Calculated properties

- thortveitite-type Mg2As2O7 (space group C2/m): PBE+D3(BJ) theoretical band gap 2.93 eV
- VO2, (100) film, about 11 Å thick, with S for the outermost O: LDA theoretical band gap 0.00 eV
- Pd2PtCo3O6, (100) slab, slab thickness of about 13 Å, surface indexed in the ordered cell: r²SCAN theoretical band gap 0.00 eV
- diamond cubic Si (space group Fd-3m): HSEsol theoretical band gap 1.13 eV; vs expt.: band gap 1.1 eV (diamond structure, 0 K)
- tetragonal ordered In0.2Ga0.8As (space group I-4), (100)-oriented surface, 18.2 Å thick film: HSE06 theoretical band gap 1.43 eV; vs expt.: In0.2Ga0.8As (alloy, F-43m): band gap 1.13 eV (film, 300 K, direct; epitaxial single crystal on (100) GaAs, n = 1e17-1e18 cm-3, electroreflectance)
- Rh2S3, (0001) slab, ≈8-Å-thick layer: HSE06@PBE theoretical band gap 0.65 eV
- cubic ordered AlSb0.75As0.25 (space group P-43m): GW (G₀W₀@PBE) theoretical band gap 1.32 eV
- cubic LiAgTe (space group F-43m): HSE06@PBE theoretical band gap 1.64 eV
- wulfenite (PbMoO4) (space group I41/a): HSE06@PBE theoretical band gap 4.17 eV
- zinc-blende Si0.5Ge0.5, (110)-oriented surface, d_slab = 9.8 Å, hydrogen termination: HSEsol theoretical band gap 1.65 eV; vs expt.: Si0.5Ge0.5 (alloy, amorphous): optical gap 1.43 eV (film, hydrogenated a-Si,Ge:H, about 50 at.% Ge, magnetron sputtered, Tauc plot)
- rock-salt LiCl (space group Fm-3m), (110) surface, 9.0 Å film: PBE theoretical band gap 5.01 eV; vs expt.: bulk LiCl (NaCl structure, Fm-3m): band gap 9.4 eV
- Mg2PBr (space group R3m): LDA theoretical band gap 0.23 eV
- tetragonal AlPb (space group P4/mmm): LAK theoretical band gap 0.00 eV
- hexagonal GaBNAs (space group P-6m2): GW (G₀W₀@PBE) theoretical band gap 0.80 eV
- cubic NiSi2 (space group Fm-3m), (110)-oriented surface, 9.6 Å thick film: PBEsol theoretical band gap 0.00 eV
- 3C-SiC (space group F-43m): PBEsol theoretical band gap 1.25 eV; vs expt.: band gap 2.36 eV (3C, approximate)